Computed values

r2SCAN shifted to the HSE06 gap with spin–orbit coupling run on Ta3PoI7 [P3m1] finished: calculated onset above band gap = 0.17 eV, onset of direct absorption at 10 per μm = 1.96 eV, direct absorption at 589 nm = 14 per μm, efficiency of an ideal solar cell 0.5 μm thick by direct absorption = 27.1 %
r2SCAN+rVV10 shifted to the HSE06 gap run on MnSn5Se6 [C2/m] finished: calculated onset above band gap = 0.27 eV, onset of direct absorption at 10 per μm = 1.27 eV, direct absorption at 589 nm = 68 per μm, efficiency of an ideal solar cell 0.5 μm thick by direct absorption = 8.7 %
r2SCAN+U shifted to the HSE06 gap run on Sr2CrMoO6 [C2/m] finished: calculated onset above band gap = 1.55 eV, onset of direct absorption at 10 per μm = 2.76 eV, direct absorption at 589 nm = 0.41 per μm, efficiency of an ideal solar cell 0.5 μm thick by direct absorption = 10.1 %
r2SCAN shifted to the HSE06 gap run on Na2FeS2 [Ibam] finished: calculated onset above band gap = 0.27 eV, onset of direct absorption at 10 per μm = 2.63 eV, direct absorption at 589 nm = 0.00 per μm, efficiency of an ideal solar cell 0.5 μm thick by direct absorption = 12.6 %
r2SCAN shifted to the HSE06 gap run on Y2Ag3ScS6 [C2/m] finished: calculated onset above band gap = 0.46 eV, onset of direct absorption at 10 per μm = 3.54 eV, direct absorption at 589 nm = 0.00 per μm, efficiency of an ideal solar cell 0.5 μm thick by direct absorption = 4.0 %
r2SCAN+rVV10 shifted to the HSE06 gap run on SrZnPBr [R-3m] finished: calculated onset above band gap = 0.79 eV, onset of direct absorption at 10 per μm = 3.12 eV, direct absorption at 589 nm = 0.037 per μm, efficiency of an ideal solar cell 0.5 μm thick by direct absorption = 8.2 %
r2SCAN+rVV10 shifted to the HSE06 gap run on Sr4GeP4 [P42/nmc] finished: calculated onset above band gap = 0.60 eV, onset of direct absorption at 10 per μm = 2.15 eV, direct absorption at 589 nm = 9.1 per μm, efficiency of an ideal solar cell 0.5 μm thick by direct absorption = 18.3 %
r2SCAN+U shifted to the HSE06 gap run on La5Mo4O16 [P1] finished: calculated onset above band gap = 0.40 eV, onset of direct absorption at 10 per μm = 3.77 eV, direct absorption at 589 nm = 6.6 per μm, efficiency of an ideal solar cell 0.5 μm thick by direct absorption = 17.7 %